DFT results

formula; symmetry; system; method; result; experimental value
TeSe2; P-3m1; -; r2SCAN+D4; "shear modulus G 18 GPa; elastic modulus (E) 44 GPa"; -
YSn2Ge; Cmcm; (010) surface; the study of adsorption in HSE06 (starting from r2SCAN's structures); O adsorption energy (HSE06) 0.89 eV; -
orthorhombic O4 S1 Zn1; Pnma; -; HSEsol; enthalpy of formation -1.6 eV per atom; formation enthalpy = -983 kJ/mol, or -1.7 eV/atom (298 K)
Ni7RhAs7Se8S; P1; -; r2SCAN meta-GGA; "shear modulus G 59 GPa; elastic modulus (E) 147 GPa"; -
orthorhombic B4 Mo2 Ti1; Immm; (112) slab; r2SCAN meta-GGA; γ_surf 2.6 J m⁻²; -
rhombohedral Cu1 Sb1 Sc1; R3m; -; r2SCAN meta-GGA; "shear modulus G 51 GPa; elastic modulus (E) 128 GPa"; -
cubic Ga12 Pd1 Y4; Im-3m; -; r2SCAN meta-GGA; average volume per atom 19 Å3/atom; -
chair graphane (CH); -; B substituting for C (BC); the study of a defect in HSE06 (with r2SCAN+rVV10's lattice and size correction); "donor ionisation energy E_C − E_D calculated with HSE06 4.84 eV; defect acceptor charge transition level (CTL) relative to E_V from the HSE06 hybrid functional 1.53 eV; distance of the deepest charge transition level from the closer band edge, calculated with HSE06 1.53 eV"; -